Simulation summary

Y3Sc2Ga3 (space group P63/mcm) | DFT (PBE) | energy of formation -0.53 eV/atom
Al2CrBO6 (space group P21) | r²SCAN+U | energy of formation -2.92 eV/atom
trigonal Fe<sub>2</sub>UO<sub>6</sub> (iron uranium oxide) (space group #162) | DFT (r2SCAN) | energy of formation -2.33 eV/atom
corderoite (Hg<sub>3</sub>S<sub>2</sub>Cl<sub>2</sub>) | HSE06+D3 | energy of formation -0.54 eV/atom
Li5CuS3 (space group Imm2) | DFT (r2SCAN) | energy of formation -1.28 eV/atom
LiPdAlF6 (space group P-31c) | DFT (r2SCAN) | energy of formation -2.90 eV/atom
rhombohedral SnCoC<sub>4</sub>O<sub>4</sub>Cl<sub>3</sub> (space group #146) | r²SCAN+rVV10 | energy of formation -0.85 eV/atom
orthorhombic ZrSnS<sub>3</sub> (zirconium tin sulfide) (space group #62) | r²SCAN+rVV10 | energy of formation -1.30 eV/atom
MgSiF6 (space group P312) | r²SCAN0 | energy of formation -3.69 eV/atom
trigonal BC<sub>2</sub>N (space group #156) | DFT (r2SCAN) | energy of formation -0.39 eV/atom
monoclinic Tl<sub>2</sub>Hg<sub>3</sub>Se<sub>4</sub> (thallium mercury selenide) (space group #13) | r²SCAN+rVV10 | energy of formation -0.31 eV/atom
rhombohedral Lu-Mg compound LuMg<sub>3</sub> (space group #166) | DFT (r2SCAN) | energy of formation -0.01 eV/atom
orthorhombic MgPtSi (magnesium platinum silicide) (space group #44) | DFT (r2SCAN) | energy of formation -0.71 eV/atom
Gd2FeI2 (space group R-3m) | r²SCAN+rVV10 | energy of formation -0.72 eV/atom
hexagonal CsH (caesium hydride) (space group #194) | r²SCAN+rVV10 | energy of formation -0.27 eV/atom; vs measured: CsH (Fm-3m): formation enthalpy -11.92 kcal/mol (298 K, reaction calorimetry with HCl)
cubic LiFeNiGe (lithium iron nickel germanide) (space group #216) | DFT (r2SCAN) | energy of formation -0.14 eV/atom